We ran PBEsol+DMFT on a neutral vacancy on the Zr sublattice in Pt3CoZr2Si4 (P-4m2) (40-site supercell) and found that its largest persistent d-electron local moment in the paramagnet is 0.132 Bohr magnetons and its largest instantaneous d-electron local moment is 1.393 Bohr magnetons.
When a neutral vacancy on the Ir sublattice in IrCuCl6 (C2/m) (32 atoms per supercell, pure elements as reference) is calculated with PBEsol (remark: doubtful: it includes the strain energy of another functional's geometry), the E_f is 3.63 eV.